Within HSE, monoclinic lead lanthanum bismuth oxide (Pb₂LaBiO₆) (C2/m) is found to have a calculated energy band gap of 2.6 eV.